Calculated properties

Task: estimate the DFT-r2SCAN result for CdBi2 intermetallic in I4_122.
Answer: net magnetization 0.00 Bohr magnetons per atom

Task: estimate the r2SCANh result for rubidium nickel molybdenum fluoride (RbNiMoF6) in F-43m.
Answer: max. atomic moment 1.77 μB, saturation magnetisation μ_0M_s 0.43 T and min(E_non-FM) − EFM 10 meV per magnetic atom

Task: estimate the r2SCAN+rVV10 result for Ir3Se5Br in Cm.
Answer: net magnetization 0.00 Bohr magnetons per atom

Q: What does r2SCAN+rVV10 give for gadolinium scandium sulfide (GdScS3) in Pnma?
A: The net magnetization is 0.00 Bohr magnetons per atom.